formula  symmetry  functional  calculated band gap [eV]
BiF3  Cmcm  r²SCAN  5.47